Simulation summary

* polar orthorhombic (Pca21) ZrO2 with Sr on 3.12% of the cation sites and compensating vacancies on 1.56% of the O sites, (001) film at +2% biaxial strain, one quasi-random Zr31SrO63 cell, single domain, axis 1 the long one and 3 along the polarization as counted from fluorite: r2SCAN+rVV10 (remark: not checked against measurements) elastic constant C44 78 GPa, elastic constant C55 62 GPa, elastic constant C66 91 GPa
* polar orthorhombic (Pca21) HfO2, (001) film at +3% biaxial strain, single domain, axis 1 the long one and 3 along the polarization as counted from fluorite: r2SCAN+rVV10 (remark: not checked against measurements) elastic constant C44 90 GPa, elastic constant C55 61 GPa, elastic constant C66 101 GPa
* polar orthorhombic (Pca21) ZrO2 with Mg on 3.12% of the cation sites and compensating vacancies on 1.56% of the O sites, (001) film at -2% biaxial strain, one quasi-random Zr31MgO63 cell, single domain, axis 1 the long one and 3 along the polarization as counted from fluorite: r2SCAN+rVV10 (remark: not checked against measurements) elastic constant C44 84 GPa, elastic constant C55 92 GPa, elastic constant C66 132 GPa
* polar o-phase of ZrO2 (Pca2_1) with Sn substituting 3.12% of the cations and 3.12% of the O sites left vacant without charge compensation, stress-free, one quasi-random Zr31SnO62 cell, single domain, axis 1 the long one and 3 along the polarization as counted from fluorite: HSE (remark: not checked against measurements) elastic constant C44 84 GPa, elastic constant C55 74 GPa, elastic constant C66 107 GPa